Formula; Symmetry; System; Functional; IP [eV]
NiSn2F6; -; Pt atom occupying a Ni lattice site in a sheet, site fraction 1/4; r2SCAN+rVV10; 6.8
CdO; -; film with its surfaces parallel to the (110) planes, ≈11 Å thick, Cd → Mg substitution at the outermost Cd sites; r²SCAN; 5.1
Cd2HgZn2Se5; R3m; (11-20) surface, 8.3 Å film; LDA; 5.7
Cd3Zn2S2Se3; R3m; (11-20) surface, 8.2 Å film; GGA-PBEsol; 5.8
CdLi2SiS4; I-4; (100) facet, film 14.0 angstroms in thickness; HISS; 6.8
BaCaCdSb2; Cmc21; (100) surface, 9.4 Å film; WC; 3.5
Bi4In2Ba3; -; film with its surfaces parallel to the (010) planes, about 7 Å thick, orientation given in the ordered crystal's axes, with aluminum in place of the outermost indium; r²SCAN; 3.2
HgMg2Se3; Cc; (010) facet, film 19.1 angstroms in thickness; MVS; 6.6